Computed values

According to r2SCAN, with independent particles, Fe5GeB2 (I4/mcm) has a film's extinction coefficient k at 365 nm of 2.30 and a film's refractive index n at 365 nm of 2.48. According to r2SCAN with the gap of HSE06, with independent particles, KMnCl3 (potassium manganese chloride) (#62) has a film's extinction coefficient k at 365 nm of 0.00 and a film's refractive index n at 365 nm of 1.76. According to r2SCAN, with independent particles, intermetallic Zr2NiRu (#225) has a film's extinction coefficient k at 365 nm of 2.91 and a film's refractive index n at 365 nm of 3.33. At the r2SCAN+rVV10, with independent particles level, 4Ha-TaSe2 shows a film's extinction coefficient k at 365 nm of 1.15 and a film's refractive index n at 365 nm of 3.15. According to r2SCAN with the gap of HSE06, with independent particles, Tl4Si5O12 (#15) has a film's extinction coefficient k at 365 nm of 0.00 and a film's refractive index n at 365 nm of 1.99. At the r2SCAN with the gap of HSE06, with independent particles level, Bi2ZnO5 (bismuth zinc oxide) (#61) shows a film's extinction coefficient k at 365 nm of 0.75 and a film's refractive index n at 365 nm of 2.41. According to r2SCAN with the gap of HSE06, with independent particles, GaCrSe3 (gallium chromium selenide) (#62) has a film's extinction coefficient k at 365 nm of 1.05 and a film's refractive index n at 365 nm of 3.13. According to r2SCAN, with independent particles, Sc2Zr3C4 (scandium zirconium carbide) (#12) has a film's extinction coefficient k at 365 nm of 1.74 and a film's refractive index n at 365 nm of 2.60. According to r2SCAN with the gap of HSE06, with independent particles, M′-type TaNdO4 has a film's extinction coefficient k at 365 nm of 0.00 and a film's refractive index n at 365 nm of 2.14. At the r2SCAN, with independent particles level, Tb2SbO2 (I4/mmm) shows a film's extinction coefficient k at 365 nm of 0.58 and a film's refractive index n at 365 nm of 2.83. According to r2SCAN, with independent particles, SiTe2 (R-3m) has a film's extinction coefficient k at 365 nm of 1.76 and a film's refractive index n at 365 nm of 3.68. According to r2SCAN+rVV10, with independent particles, HfSe (hafnium selenide) (#187) has a film's extinction coefficient k at 365 nm of 2.19 and a film's refractive index n at 365 nm of 2.71. According to r2SCAN+rVV10, with independent particles, La4BiTe7 (lanthanum bismuth telluride) (#115) has a film's extinction coefficient k at 365 nm of 1.79 and a film's refractive index n at 365 nm of 3.14. At the r2SCAN, with independent particles level, Y4BTe3 (#65) shows a film's extinction coefficient k at 365 nm of 1.13 and a film's refractive index n at 365 nm of 2.84. At the r2SCAN, with independent particles level, intermetallic Nd2Rh3Al9 (#63) shows a film's extinction coefficient k at 365 nm of 2.81 and a film's refractive index n at 365 nm of 2.96. At the r2SCAN with the gap of HSE06, with independent particles level, BiScO4 (bismuth scandium oxide) (#13) shows a film's extinction coefficient k at 365 nm of 0.42 and a film's refractive index n at 365 nm of 2.75. At the r2SCAN, with independent particles level, intermetallic Ba4InBi4 (#137) shows a film's extinction coefficient k at 365 nm of 1.71 and a film's refractive index n at 365 nm of 2.76. According to r2SCAN+rVV10, with independent particles, Pt3Te2 (platinum telluride) (#63) has a film's extinction coefficient k at 365 nm of 2.79 and a film's refractive index n at 365 nm of 2.34. According to r2SCAN, with independent particles, intermetallic Pd4Ag3 (#71) has a film's extinction coefficient k at 365 nm of 2.50 and a film's refractive index n at 365 nm of 1.77. At the r2SCAN, with independent particles level, Y3InN (yttrium indium nitride) (#221) shows a film's extinction coefficient k at 365 nm of 2.21 and a film's refractive index n at 365 nm of 1.84. At the r2SCAN, with independent particles level, Hf7N8 (hafnium nitride) (#2) shows a film's extinction coefficient k at 365 nm of 0.63 and a film's refractive index n at 365 nm of 2.04. According to r2SCAN, with independent particles, Y4ZrSi3 (yttrium zirconium silicide) (#162) has a film's extinction coefficient k at 365 nm of 2.27 and a film's refractive index n at 365 nm of 2.42. According to r2SCAN, with independent particles, intermetallic CaHfPt2 (#123) has a film's extinction coefficient k at 365 nm of 1.40 and a film's refractive index n at 365 nm of 2.13. According to r2SCAN, with independent particles, V6O13 (vanadium oxide) (#12) has a film's extinction coefficient k at 365 nm of 0.64 and a film's refractive index n at 365 nm of 2.97. According to r2SCAN, with independent particles, Zr8O3N2 (#166) has a film's extinction coefficient k at 365 nm of 2.41 and a film's refractive index n at 365 nm of 1.87. According to r2SCAN, with independent particles, Ti2Te (titanium telluride) (#12) has a film's extinction coefficient k at 365 nm of 2.37 and a film's refractive index n at 365 nm of 2.63. At the r2SCAN, with independent particles level, Zr4CN3 (#166) shows a film's extinction coefficient k at 365 nm of 0.70 and a film's refractive index n at 365 nm of 2.06. According to r2SCAN+U with the gap of HSE06, with independent particles, Ti2VO5 (titanium vanadium oxide) (#15) has a film's extinction coefficient k at 365 nm of 0.05 and a film's refractive index n at 365 nm of 1.97. According to r2SCAN, with independent particles, Y4RuIn3 (Im-3m) has a film's extinction coefficient k at 365 nm of 2.95 and a film's refractive index n at 365 nm of 2.26. According to r2SCAN+rVV10 with the gap of HSE06, with independent particles, ScMgSbTe (P63mc) has a film's extinction coefficient k at 365 nm of 2.01 and a film's refractive index n at 365 nm of 3.97. According to r2SCAN, with independent particles, intermetallic Cu6Ag (#71) has a film's extinction coefficient k at 365 nm of 2.22 and a film's refractive index n at 365 nm of 1.31. At the r2SCAN, with independent particles level, Hf3ZrN4 (P63/mmc) shows a film's extinction coefficient k at 365 nm of 1.11 and a film's refractive index n at 365 nm of 1.13.